First-principles data

Formula	Space group	Case	Functional	Ar Bader charge [e]	Ar Bader volume [Å3]
RuSi	Pm-3m	V_Ru–Ar complex, Ar next to 8 Si and 6 Ru	r2SCAN meta-GGA	-0.28	13.5